Task: estimate the r2SCAN+rVV10 result for an unsupported (111) nanosheet comprising 3 cationic layers of m-HfO₂ (P21/c) (uncapped, lattice free to relax in plane, pre-relaxation areas) (remark: not checked against measurements; the k-mesh can miss a band edge).
Answer: mean ionization potential (IP) of the top and bottom surfaces 7.27 eV, mean electron affinity of the two faces 2.58 eV and calculated band gap (counting any surface states) 4.69 eV